{"compound": "CH2-bridged OSG (SiCOH) with CH2 at 25% of the bridging sites (modeled as Si32C16O48H32)", "system": "reaction Si-O + HF → Si-F + H-O of one molecule with one Si-O bond, at one 1.63 Å bond picked as typical, with the attacked Si bonded to 4 O, and the leaving O to 2 Si at an angle of 128° to the bond", "method": "r2SCAN+rVV10", "remark": "this method missed its lab check on reaction energies; the glass is a bond-switching model", "ΔrE relative to the infinitely separated molecule and glass, negative if exoergic [eV]": 0.32}
{"compound": "surface step Ir(CH2CHCHCH2)* + O* → Ir(CH2CHCCH2)* + OH* on the (111) face of iridium", "method": "RPBE//rev-vdW-DF2", "remark": "this method puts whole depositions too far uphill", "ΔE of reaction with adsorbates at infinite separation [eV]": 0.80}
{"compound": "Mo(CO)2* → Mo(CO)* + CO* on the Si-terminated (10-11) surface of hexagonal MoSi2", "method": "rev-vdW-DF2", "remark": "this method puts whole depositions too far uphill; the surface itself rearranges", "ΔE of reaction with adsorbates at infinite separation [eV]": 0.52}
{"compound": "bare Ru(0001) surface", "system": "reaction Ru(EtCp)(NC4H4) → Ru(EtCp)* + NC4H4* (Ru(EtCp)(NC4H4) = (ethylcyclopentadienyl)(pyrrolyl)ruthenium) at a full inhibitor layer of (dimethylamino)trimethylsilane (bound by SiMe3(NMe2) → SiC5H14N* + ½ H2; 1.9 per nm²), less one molecule per cell,, 1.57 nm² cell", "method": "rev-vdW-DF2//r2SCAN+rVV10", "remark": "not checked against measurements", "reaction energy from the separated reactants to the adsorbed products [eV]": -1.96}
{"compound": "amorphous Si3N4, surface groups: 4.3 NH2/nm² + 4.3 NH/nm²", "system": "reaction [C5H7O2]* + MoO2Cl2 → Cl* + [C5H7O2]MoO2Cl at a full inhibitor layer of acetylacetone (enol) (bound by Hacac + NH2* → C5H7O2* + NH3; 3.4 per nm²), 1.16 nm² cell", "method": "r2SCAN+rVV10", "remark": "not checked against measurements; its edge-sharing tetrahedra may be unusually reactive; one patch of a glass that a learned potential made; the slab has a lower form", "reaction energy from the separated reactants to the adsorbed products [eV]": 0.10, "ΔE, separated reactants → separated products [eV]": -0.03}
{"compound": "SiClF2* -> SiClF* + F* on PtSi(011) with Si termination, in the b < a < c setting", "method": "RPBE//rev-vdW-DF2", "remark": "not checked against measurements", "ΔE of reaction with adsorbates at infinite separation [eV]": -0.03}
{"compound": "the reaction MoNF2* + H* → MoNF* + HF* on Mo/N-terminated β-Mo2N(001)", "method": "rev-vdW-DF2", "remark": "this method puts whole depositions too far uphill", "ΔE of reaction with adsorbates at infinite separation [eV]": 1.42}
{"compound": "amorphous HfO2 with 6.7 OH per nm²", "system": "reaction O-H* + HfCp(NMe2)3 → O-Hf(C5H5)(NMe2)2* + HNMe2 (HfCp(NMe2)3 = (cyclopentadienyl)tris(dimethylamido)hafnium) at a full inhibitor layer of iodoethane (bound by EtI → C2H5* + I*; 1.7 per nm²), 1.19 nm² cell", "method": "HSE06-D3(BJ)//r2SCAN+rVV10", "remark": "not checked against measurements; a spectator ligand has slipped on or left its metal; one patch of a glass that a learned potential made", "reaction energy from the separated reactants to the adsorbed products [eV]": -1.20}